compound	symmetry	functional	electrons per atom (filled shells, Ni 3d)	band centre from the Fermi level (filled shells, Ni 3d) [eV]	electrons per atom (filled shells, Zn 3d)	band centre from the Fermi level (filled shells, Zn 3d) [eV]
Ni3 Zn1	#12	DFT-r2SCAN	8.9	-2.00	10	-7.51